Formula, Case, Theory, Remark, "Log10 of the net rate per site in s⁻¹, ignoring competing reactions (150 °C)", "Log10 of the net rate per site in s⁻¹, ignoring competing reactions (250 °C)", "Log10 of the net rate per site in s⁻¹, ignoring competing reactions (350 °C)", "Log10 of the net rate per site in s⁻¹, ignoring competing reactions (450 °C)"
a-SiO2 with a Si-CH3 coverage of 4.1 nm⁻², "reaction Hf(MeCp)2Me(OMe) → Hf(MeCp)2(OMe)* + Me* (opening one of the surface's Si-O bonds; Hf(MeCp)2Me(OMe) = methoxo(methyl)bis(methylcyclopentadienyl)hafnium), A = 1.45 nm², P = 10 Pa", transition-state theory on optB88-vdW//r²SCAN+rVV10, r2SCAN+rVV10 missed its lab check on sticking probabilities; a lower path may exist; may include the release of crowding strain; one patch of a glass that a learned potential made; the slab may have a lower form, -18.3, -15.5, -13.7, -12.3